Calculated properties

Crystal & Symmetry & System & Method & Remark & Result \\
\hline
(111)-oriented TaH₂ surface & Fm-3m & thickness t = 5.2 Å & TM & - & work function Φ 4.28 eV \\
BeTe & R-3m & As substituting for Te, 1 in 26 & HSE06+D3(BJ) & doubtful: it includes the strain energy of another functional's geometry & energy of substitution 1.26 eV \\
Ni7Li5 & Pmm2 & - & DFT (PBEsol) & - & formation energy from the elements 0.03 eV atom⁻¹ \\
Zn4STeSe2 & Pm & - & r2SCAN meta-GGA & - & lowest photon energy hν with α ≥ 10 μm⁻¹ 3.334 eV; R(589 nm) 22.43 %; 589 nm refractive index 2.796; imaginary part of the refractive index at 589 nm 0.093; 193 nm refractive index 1.990; imaginary part of the refractive index at 193 nm 2.449 \\
Zr₄Ru & I4/m & - & PET-OMAD-S (machine-learned potential) & - & isotropic shear modulus μ (Hill approximation) 40.12 GPa; Young's modulus (Voigt–Reuss–Hill average) 106.5 GPa; elastic constant C11 150.6 GPa; elastic constant C12 75.81 GPa; elastic constant C13 72.41 GPa; elastic constant C33 188.8 GPa \\
AlO & Immm & - & HSE06 hybrid DFT & - & mean atomic volume 12.5 Å³/atom \\
Au3Ag2Sn3 & P63/mcm & (10-11) surface, 11.2 Å film & HISS & doubtful: it includes the strain energy of another functional's geometry & specific surface energy 0.57 J/m^2 \\
(110)-oriented CrIr₅ surface & P4/mmm & thickness t = 7.6 Å & r2SCAN meta-GGA & - & average nearest-neighbor distance ⟨dNN⟩ 2.620 Å; film thickness t from the outermost nuclear positions 6.064 Å; minimum distance between any two atoms 2.577 Å \\
SrCa₂Pt₉ & R-3m & substitutional Ta on the Sr site, 1 in every 4 substituted & vdW-DF2 & - & density of states within about 0.4 eV of the Fermi energy 0.587 states/eV per atom \\
Al3In2As2Sb3 & Cm & - & PET-MAD-S 1.6+D3(BJ) (machine-learned potential) & - & formation energy from the elements -0.31 eV atom⁻¹ \\
Ca₃Zn & Pnma & - & vdW-DF-cx & doubtful: it includes the strain energy of another functional's geometry & formation energy from the elements -0.08 eV atom⁻¹ \\
YSc₄In₃N₈ & C2/m & substitutional P on the N site (next to 2 In, 2 Sc and 2 Y), 1 in every 16 substituted & HSE06 hybrid DFT & doubtful: the cell isn't fully relaxed & energy of substitution 2.84 eV \\